DFT results

Task: estimate the DFT (PBEsol) result for Pb3Pt3STe5 (Cm).
Answer: heat of formation -0.20 eV atom⁻¹

Task: estimate the SevenNet-l3i5 (machine-learned potential) result for zirconium diselenide (ZrSe2) (R-3m) (remark: doubtful: it includes the strain energy of another functional's geometry).
Answer: heat of formation -1.32 eV atom⁻¹

Q: What does DFT (PBEsol) give for InSb3Sn2 (Cm)?
A: The heat of formation is 0.10 eV atom⁻¹.

Task: estimate the PET-OMat-S (machine-learned potential) result for HfMgZn (P4/nmm).
Answer: heat of formation -0.12 eV atom⁻¹

Q: What does r2SCAN meta-GGA give for LiLa2OsO6 (P21/c) (remark: doubtful: it includes the strain energy of another functional's geometry)?
A: The heat of formation is -2.75 eV atom⁻¹.

Task: estimate the WC result for Ag5Hf (P4/mmm) (remark: doubtful: it includes the strain energy of another functional's geometry).
Answer: heat of formation 0.01 eV atom⁻¹

Q: What does r2SCAN meta-GGA give for GaN2Ni4Zn (P-6m2)?
A: The heat of formation is 0.14 eV atom⁻¹.

Q: What does PBEsol+D3(BJ) give for Cl3Cs (R-3m)?
A: The heat of formation is -1.19 eV atom⁻¹.

Q: What does PET-OMat-S (machine-learned potential) give for WRuNiSi3 (R3m)?
A: The heat of formation is -0.14 eV atom⁻¹.

Q: What does r2SCAN meta-GGA give for Li7Pt (Fm-3m)?
A: The heat of formation is -0.17 eV atom⁻¹.

Q: What does DFT (PBEsol) give for CsP3Zn4 (R-3m)?
A: The heat of formation is -0.28 eV atom⁻¹.

Q: What does r2SCAN meta-GGA give for Ag2BaF8Ir (P2/m)?
A: The heat of formation is -2.14 eV atom⁻¹.

Task: estimate the DFT (PBEsol) result for Pb7SSe5Te (R3m).
Answer: heat of formation -0.51 eV atom⁻¹

Task: estimate the r2SCAN meta-GGA result for CdCl6Sn (P312).
Answer: heat of formation -1.17 eV atom⁻¹

Q: What does HSE06 hybrid DFT give for Cd6Cu (R-3)?
A: The heat of formation is 0.04 eV atom⁻¹.

Task: estimate the vdW-DF-cx result for Cd3SSe5Zn3 (P3m1).
Answer: heat of formation -0.58 eV atom⁻¹

Task: estimate the DFT (PBEsol) result for AlC2Cr2Mo (P6_3/mmc).
Answer: heat of formation -0.13 eV atom⁻¹

Q: What does optB88-vdW give for Pt6ScZn (P4/mmm) (remark: doubtful: it includes the strain energy of another functional's geometry)?
A: The heat of formation is -0.71 eV atom⁻¹.

Task: estimate the DFT (PBEsol) result for AgNb2O6 (P-1) (remark: doubtful).
Answer: heat of formation -2.15 eV atom⁻¹

Task: estimate the r2SCAN meta-GGA result for CdMgP4Zn4 (C2/m).
Answer: heat of formation -0.33 eV atom⁻¹

Q: What does r2SCAN meta-GGA give for Ba2O9PbScTi2 (P-3m1)?
A: The heat of formation is -3.01 eV atom⁻¹.

Q: What does DFT (PBEsol) give for Bi2NiRuTi2 (I-42d)?
A: The heat of formation is -0.31 eV atom⁻¹.

Task: estimate the SevenNet-l3i5 (machine-learned potential) result for ordered In0.625Ga0.375N (C2/m).
Answer: heat of formation 0.23 eV atom⁻¹

Task: estimate the rev-vdW-DF2 result for Ge5NbSiTi2 (C2) (remark: doubtful: it includes the strain energy of another functional's geometry).
Answer: heat of formation -0.36 eV atom⁻¹